| Compound | Functional | Remark | Result |
|---|---|---|---|
| a single Zr adatom on Cu(100) | r²SCAN+rVV10 | this method missed its lab check on barriers | ΔE_hop, easy direction 0.481 eV; activation barrier for atomic exchange between the adatom and the surface layer 0.737 eV |
| a single Ta adatom on Pt(111) under 1.5% of biaxial compression | r²SCAN+rVV10 | not checked against measurements; the program warned about an electronic state | ΔE_hop, easy direction 0.153 eV |
| a single Si adatom on Rh(111) | r²SCAN+rVV10 | this method missed its lab check on barriers; the slab's magnetism may be an artefact | ΔE_hop, easy direction 0.341 eV |